First-principles data

Compound	Symmetry	Case	Method	Result	lab value
ZnEuSbF	P4/nmm, tetragonal	-	PBEsol+SOC	density of states within about 0.2 eV of the Fermi level 1.133 states/eV per atom; largest spin moment on one atom 6.576 μB; largest orbital moment on one atom, in size 0.208 μB	-
V2Hf3C3N2	I4/mmm, tetragonal	-	N12	density of states within about 0.2 eV of the Fermi level 0.484 states/eV per atom	-
Ni3Si	Pm-3m, cubic	-	DFT-PBEsol	density of states within about 0.2 eV of the Fermi level 0.553 states/eV per atom; mean Fermi velocity 1.504 10⁵ m/s; shear modulus (Hill average) 119.2 GPa; Young's modulus (Hill average) 306.9 GPa; elastic constant C11 355.6 GPa; elastic constant C12 183.6 GPa	Young's modulus = 139.3 GPa
AsTe	Fm-3m, cubic	+1.2% shear deformation between [001] and [110]	v2-sregTM	density of states within about 0.2 eV of the Fermi level 0.511 states/eV per atom; mean Fermi velocity 15.25 10⁵ m/s	-